DFT results

Formula; Symmetry; Method; Result
Na2MgGeO4; Pc, monoclinic; r²SCAN; "mean Bader charge on sodium atoms 0.87 e; mean Bader charge on magnesium atoms 1.74 e; mean Bader charge on germanium atoms 2.42 e; mean Bader charge on oxygen atoms -1.48 e"
ordered AuIn0.5Al0.5Te2; I-4, tetragonal; r2SCAN+rVV10; "mean Bader charge on gold atoms -0.24 e; mean Bader charge on indium atoms 0.81 e; mean Bader charge on aluminum atoms 1.95 e; mean Bader charge on tellurium atoms -0.57 e"
ordered In0.5Al0.5F3; C2/m, monoclinic; r2SCAN+rVV10; "mean Bader charge on indium atoms 2.25 e; mean Bader charge on aluminum atoms 2.64 e; mean Bader charge on fluorine atoms -0.81 e"
Y2FeCo2; Immm, orthorhombic; r²SCAN; "mean Bader charge on yttrium atoms 1.48 e; mean Bader charge on iron atoms -0.59 e; mean Bader charge on cobalt atoms -1.18 e"
Mg4PdPt; C2/m, monoclinic; r²SCAN; "mean Bader charge on magnesium atoms 1.47 e; mean Bader charge on palladium atoms -2.73 e; mean Bader charge on platinum atoms -3.17 e"
C8H9N3O2; P-1, triclinic; r2SCAN+rVV10; "mean Bader charge on carbon atoms 0.69 e; mean Bader charge on hydrogen atoms 0.08 e; mean Bader charge on oxygen atoms -1.16 e; mean Bader charge on nitrogen atoms -1.31 e"
ordered W0.5Mo0.5Ni7; P4/mmm, tetragonal; r²SCAN; "mean Bader charge on tungsten atoms 0.86 e; mean Bader charge on molybdenum atoms 0.82 e; mean Bader charge on nickel atoms -0.12 e"
MnPd14Te; Amm2, orthorhombic; r²SCAN; "mean Bader charge on manganese atoms 0.97 e; mean Bader charge on palladium atoms -0.09 e; mean Bader charge on tellurium atoms 0.32 e"
BaVTeO6; P-31c, trigonal; r²SCAN; "mean Bader charge on barium atoms 1.72 e; mean Bader charge on vanadium atoms 2.20 e; mean Bader charge on tellurium atoms 3.37 e; mean Bader charge on oxygen atoms -1.22 e"
Y3PdPtAgIn3; P-6; r²SCAN; "mean Bader charge on yttrium atoms 1.70 e; mean Bader charge on palladium atoms -1.45 e; mean Bader charge on platinum atoms -1.94 e; mean Bader charge on silver atoms -0.89 e; mean Bader charge on indium atoms -0.27 e"
NiAu6Zn2; C2/m; r²SCAN; "mean Bader charge on nickel atoms 0.25 e; mean Bader charge on gold atoms -0.27 e; mean Bader charge on zinc atoms 0.69 e"
Tl2ZnNiF6; P4/mmm, tetragonal; r2SCAN+U; "mean Bader charge on thallium atoms 0.89 e; mean Bader charge on zinc atoms 1.52 e; mean Bader charge on nickel atoms 1.50 e; mean Bader charge on fluorine atoms -0.80 e"
TeSe2; P1, triclinic; r2SCAN+rVV10; "mean Bader charge on tellurium atoms 0.21 e; mean Bader charge on selenium atoms -0.11 e"
Sc3Ni4Al2; C2/m; r²SCAN; "mean Bader charge on scandium atoms 1.52 e; mean Bader charge on nickel atoms -1.76 e; mean Bader charge on aluminum atoms 1.25 e"
HfTiMn2Ir2Al2; P-4m2; r²SCAN; "mean Bader charge on hafnium atoms 1.52 e; mean Bader charge on titanium atoms 1.38 e; mean Bader charge on manganese atoms 0.11 e; mean Bader charge on iridium atoms -3.07 e; mean Bader charge on aluminum atoms 1.51 e"
Sm4Mg3Co2; P2/m, monoclinic; r²SCAN; "mean Bader charge on samarium atoms 0.92 e; mean Bader charge on magnesium atoms -0.03 e; mean Bader charge on cobalt atoms -1.79 e"
La2Ru12P7; P-6, hexagonal; r²SCAN; "mean Bader charge on lanthanum atoms 1.52 e; mean Bader charge on ruthenium atoms -0.05 e; mean Bader charge on phosphorus atoms -0.35 e"
CrFeSb; F-43m, cubic; r²SCAN; "mean Bader charge on chromium atoms 0.72 e; mean Bader charge on iron atoms -0.16 e; mean Bader charge on antimony atoms -0.56 e"
Cr2Co3Ni3; Pmmm; r²SCAN; "mean Bader charge on chromium atoms 0.80 e; mean Bader charge on cobalt atoms -0.15 e; mean Bader charge on nickel atoms -0.38 e"
C12H12O2S; P1, triclinic; r2SCAN+rVV10; "mean Bader charge on carbon atoms 0.13 e; mean Bader charge on hydrogen atoms 0.07 e; mean Bader charge on oxygen atoms -1.17 e; mean Bader charge on sulfur atoms -0.03 e"
Ba3HfTi2O9; P-3m1, trigonal; r²SCAN; "mean Bader charge on barium atoms 1.57 e; mean Bader charge on hafnium atoms 2.65 e; mean Bader charge on titanium atoms 2.34 e; mean Bader charge on oxygen atoms -1.34 e"
Ag3OsBr2F6; C2/m, monoclinic; r²SCAN; "mean Bader charge on silver atoms 0.62 e; mean Bader charge on osmium atoms 2.72 e; mean Bader charge on bromine atoms -0.42 e; mean Bader charge on fluorine atoms -0.62 e"
CaCo2ZnGe2; P-3m1, trigonal; r²SCAN; "mean Bader charge on calcium atoms 1.40 e; mean Bader charge on cobalt atoms -0.30 e; mean Bader charge on zinc atoms 0.33 e; mean Bader charge on germanium atoms -0.56 e"
Hf6NS; R-3; r²SCAN; "mean Bader charge on hafnium atoms 0.67 e; mean Bader charge on nitrogen atoms -2.08 e; mean Bader charge on sulfur atoms -1.93 e"
YTaFe4; F-43m, cubic; r²SCAN; "mean Bader charge on yttrium atoms 1.48 e; mean Bader charge on tantalum atoms 0.51 e; mean Bader charge on iron atoms -0.50 e"
LaMg4Ni2; P42/mnm, tetragonal; r²SCAN; "mean Bader charge on lanthanum atoms 1.14 e; mean Bader charge on magnesium atoms 1.23 e; mean Bader charge on nickel atoms -3.04 e"
YCrC2; P63/mmc, hexagonal; r²SCAN; "mean Bader charge on yttrium atoms 1.72 e; mean Bader charge on chromium atoms 1.01 e; mean Bader charge on carbon atoms -1.36 e"
In2VO5; Cmcm, orthorhombic; r2SCAN+U; "mean Bader charge on indium atoms 1.97 e; mean Bader charge on vanadium atoms 2.24 e; mean Bader charge on oxygen atoms -1.24 e"
Y6Ge2PS3; C2/m, monoclinic; r²SCAN; "mean Bader charge on yttrium atoms 1.79 e; mean Bader charge on germanium atoms -2.06 e; mean Bader charge on phosphorus atoms -1.97 e; mean Bader charge on sulfur atoms -1.55 e"
Cu2SnGeAs4; I-4; r²SCAN; "mean Bader charge on copper atoms 0.22 e; mean Bader charge on tin atoms 0.75 e; mean Bader charge on germanium atoms 0.45 e; mean Bader charge on arsenic atoms -0.41 e"
Y5BiTe4; Immm, orthorhombic; r2SCAN+rVV10; "mean Bader charge on yttrium atoms 1.64 e; mean Bader charge on bismuth atoms -1.80 e; mean Bader charge on tellurium atoms -1.61 e"
C9H9F3N2O3S; P21, monoclinic; r2SCAN+rVV10; "mean Bader charge on carbon atoms 0.72 e; mean Bader charge on hydrogen atoms 0.20 e; mean Bader charge on oxygen atoms -1.22 e; mean Bader charge on nitrogen atoms -1.30 e; mean Bader charge on sulfur atoms 0.05 e; mean Bader charge on fluorine atoms -0.68 e"